DFT results

rev-vdW-DF2 gives CH2 adsorbed on Mo(110) precovered with 1.7 PhEt per nm² (1.75 nm² cell, PhEt: ethylbenzene) (remark: the search may have missed a lower arrangement of the layer) a net Bader charge on the adsorbate of -0.85 e, a work function change on adsorption of -0.05 eV and a highest harmonic wavenumber of the adsorbate of 2921 cm-1.

r2SCAN+rVV10 predicts that Hf(NMe2)4 adsorbed on bare anatase TiO2(001) (molecular adsorbate, areal density 0.78 nm⁻²) (remark: the real surface's reconstruction is left out; the surface is metastable, as it has a lower form; at best metastable, as a reacted form is lower in r2SCAN+rVV10; a bond of the surface opens) has a net Bader charge on the adsorbate of 0.38 e and a vacuum level shift on adsorption of -0.05 eV.

r2SCAN+rVV10 predicts that TaCl5 adsorbed on bare monoclinic HfO2(001) (coverage 0.95 per nm², intact) (remark: the surface is metastable, as it has a lower form; at best metastable, as a reacted form is lower in r2SCAN+rVV10) has a net Bader charge on the adsorbate of -0.26 e and a vacuum level shift on adsorption of 0.21 eV.

rev-vdW-DF2 predicts that AlCl3F on the Al-terminated (110) surface of D0₂₃ ZrAl3 (remark: some starts fell apart, so it may be short-lived) has a net Bader charge on the adsorbate of -2.03 e, a work function change on adsorption (one adsorbate per 1.47 nm²) of 0.42 eV and a highest harmonic wavenumber of the adsorbate of 415 cm-1.

rev-vdW-DF2 predicts that C2H5 adsorbed on Cl-precovered Ir(111) with 7.8 Cl atoms per nm² (slab area 1.03 × 10⁻¹⁴ cm² per cell) (remark: the layer rearranges into a higher form than its reference, and a lower one may exist; the search may have missed a lower arrangement of the layer) has a net Bader charge on the adsorbate of 0.02 e, a work function change on adsorption of -0.28 eV and a highest harmonic wavenumber of the adsorbate of 3061 cm-1.

r2SCAN+rVV10 predicts that RuCp2 adsorbed on 4H-SiC(000-1), with one H on each top C atom (molecular adsorbate, areal density 1.02 nm⁻²) has a net Bader charge on the adsorbate of -0.01 e and a vacuum level shift on adsorption of -0.08 eV.

rev-vdW-DF2 gives Al(CH3CH(CH2)CH3)3 adsorbed on Al-terminated RuAl(100) precovered with 1.9 (EtCp) per nm² (slab area 1.61 × 10⁻¹⁴ cm² per cell) (remark: the layer rearranges into a lower form than its reference) a net Bader charge on the adsorbate of -0.06 e, a work function change on adsorption of 0.47 eV and a highest harmonic wavenumber of the adsorbate of 3002 cm-1.

rev-vdW-DF2 gives SiH3SiHSiH3 on Ni/Si-terminated NiSi(111) at an EtCp precoverage of 1.9 per nm² (slab area 1.54 × 10⁻¹⁴ cm² per cell) a net Bader charge on the adsorbate of -0.13 e, a work function change on adsorption of 0.26 eV and a highest harmonic wavenumber of the adsorbate of 2143 cm-1.

r2SCAN+rVV10 gives WF6 on the (101) surface of α-cristobalite SiO2 carrying 4.9 NH2 groups per nm² (molecular adsorbate, areal density 0.61 nm⁻²) (remark: the surface is metastable, as it has a lower form) a net Bader charge on the adsorbate of -0.29 e and a vacuum level shift on adsorption of 0.97 eV.

rev-vdW-DF2 gives SiH3SiH2SiH2 on Co/Si-terminated CoSi(100) at an EtCp precoverage of 1.9 per nm² (slab area 1.56 × 10⁻¹⁴ cm² per cell) a net Bader charge on the adsorbate of -0.01 e, a work function change on adsorption of 0.09 eV and a highest harmonic wavenumber of the adsorbate of 2112 cm-1.

rev-vdW-DF2 gives SiCl4 adsorbed on Si-terminated IrSi(011) (axes b < a < c) precovered with 3.8 PF3 per nm² (slab area 1.57 × 10⁻¹⁴ cm² per cell) a net Bader charge on the adsorbate of 0.03 e, a work function change on adsorption of -0.06 eV and a highest harmonic wavenumber of the adsorbate of 590 cm-1.

rev-vdW-DF2 gives CH2CCHN* on Al/Cu-terminated θ-CuAl2(101) (remark: the surface itself rearranges) a net Bader charge on the adsorbate of -2.48 e, a work function change on adsorption (one adsorbate per 1.41 nm²) of -0.23 eV and a highest harmonic wavenumber of the adsorbate of 3092 cm-1.